Computed values

ordered Ta₀.₅Nb₀.₅C (P-3m1) by DFT-PBE -> elastic constant C13 182.8 GPa, elastic constant C33 640.0 GPa, elastic constant C44 136.2 GPa, Poisson's ratio (Voigt–Reuss–Hill average) 0.261, longitudinal wave velocity of the polycrystalline aggregate 7.001 km/s, polycrystalline transverse sound velocity 3.982 km/s